{"compound": "α-AlF3(01-12) at its sixfold site", "system": "reaction Al* + F* + CH3COOH(g) → Al(CH3COO)* + HF(g) at a top Al atom (originally bonded to 6 F), 1.92 nm² cell", "method": "r2SCAN+rVV10", "remark": "not checked against measurements", "reaction energy of ligand uptake [eV]": -1.26}